Calculated properties

Within r2SCAN50, Ni3PtSb4Sc4 (No. 215) (remark: doubtful: it includes the strain energy of another functional's geometry) is found to have an excess enthalpy over a mechanical mixture of F-43m ScPtSb and F-43m ScNiSb of 19.58 meV/atom.